Simulation summary

Calculations on a C atom (in C4H11NSi; bonded to 2 H and Si, and to Si of the surface) of reacted SiMe3(NMe2) (split into C4H11NSi (on N and Si), H (on N) and CH3 (on Si)) on bare β-Si3N4(0001) (coverage 0.67 per nm²) with r2SCAN on r2SCAN+rVV10 geometries (remark: the surface is metastable, as it has a lower form; other products may be lower) yield an atoms-in-molecules (AIM) charge on C in the ground state of -1.30 e, a final-state Bader charge of C, including the core-hole charge of -1.62 e and a screening electrons gained by the adsorbate with the core hole (Bader count, which overstates charge transfer) of 0.30.